Simulation summary

(Li, In)-codoped w-ZnO with Li on 4.17% and In on 4.17% of cation sites, fully relaxed, one Zn₄₄Li₂In₂O₄₈ SQS, lowest unconstrained polarization switching pathway found for 48 f.u. by r²SCAN+rVV10 (remark: not checked against measurements) => ferroelectric switching barrier 61.5 meV per formula unit
FE o-phase HfO₂ (Pca2_1) containing substitutional Al (12.5% of cations, filling adjacent bc cation planes in turn) and compensating O vacancies (3.12% of O sites), stress-free conditions, Hf₂₈Al₄O₆₂ computational cell, concerted polarization reversal of the whole cell via the tetragonal state by r²SCAN+rVV10 (remark: not checked against measurements; the tetragonal structure is distorted) => ferroelectric switching barrier 54.3 meV per formula unit, energy of the switched state relative to the initial state, with the dopant sites unchanged 19.8 meV per formula unit, spontaneous polarisation along c, taken as half the switched charge 35.8 μC/cm2